First-principles data

When IrCu7 (space group Fm-3m, No. 225) is calculated with MS2 (remark: doubtful: it includes the strain energy of another functional's geometry), the formation enthalpy is 0.0 eV per atom.
When Al2B3P4As (space group R3m, No. 160) is calculated with r2SCAN+D3(BJ), the formation enthalpy is -0.3 eV per atom.